Computed values

Compound & Space group & System & Method & Remark & Equilibrium activation energy for diffusion by the Mo vacancy mechanism, relative to its most stable site (Mo-rich limit) [eV] & Q (V_Mo mechanism, equilibrium, Al-rich, from the most stable site) [eV] \\
\hline
Mo3Al & Pm-3n & dissolved Ni, rich limits set by the pure elements or spontaneous vacancies, ignoring other compounds & PBEsol on r2SCAN geometries & the same calculation in r2SCAN missed its lab check; this route is in doubt & 6.76 & 5.42 \\